- Cl-Si(100)(2×1) with one Si-Cl bond on each dimer atom, one impact of a neutral 25 eV Xe atom, vertical incidence, aimed 0.1 Å from the highest Si, line passing 0.75 Å from an Cl at z = +1.9 Å and 0.10 Å from an Si at z = 0 (z up from the top), slab 0 K, depth below the host's top atom, negative above: r²SCAN molecular dynamics (remark: one trajectory, not a mean) depth z of the projectile 63.2 fs into the simulation -2.73 Å, depth z of the projectile 81.3 fs into the simulation -2.12 Å, depth z of the projectile 201.2 fs into the simulation -0.10 Å, depth z of the projectile 363.2 fs into the simulation -1.73 Å, depth z of the projectile 459.2 fs into the simulation -3.58 Å, depth z of the projectile 579.2 fs into the simulation -6.00 Å
- nickel silicide (NiSi₂) (Fm-3m, #225), sodium impurity atoms dissolved, chemical potentials bounded by the elemental phases or spontaneous vacancy formation, competing compounds not considered: PBEsol on r²SCAN geometries (remark: not checked against measurements) Q_int (equilibrium, Ni-rich, from the most stable site) 4.72 eV, Q_int (equilibrium, Si-rich, from the most stable site) 4.04 eV